Calculated properties

With r2SCAN+rVV10, we obtain for rhombohedral Br6MgPd [R3, No. 146] a volume of 27.4 Å³ per atom.
With r2SCAN+U, we obtain for orthorhombic CoCrO5Sr2 [Ima2, No. 46] a volume of 13.2 Å³ per atom.
With DFT (r2SCAN), we obtain for orthorhombic HgKTl [Pnma, No. 62] a volume of 33.0 Å³ per atom.
Calculations on Ac3Cu3As4 [C2/m] with r2SCAN+rVV10 yield a volume of 24.0 Å³ per atom.
With DFT (r2SCAN), we obtain for cubic As12BaRh4 [Im-3, No. 204] a volume of 18.9 Å³ per atom.
With r2SCAN+rVV10, we obtain for RbBi2IF6 [C2/m] a volume of 18.7 Å³ per atom.
Calculations on monoclinic B4O11P2 [Cm, No. 8] with DFT (r2SCAN) yield a volume of 15.0 Å³ per atom.
Calculations on monoclinic HfO6S2 [P2_1/c, No. 14] with DFT (r2SCAN) yield a volume of 14.6 Å³ per atom.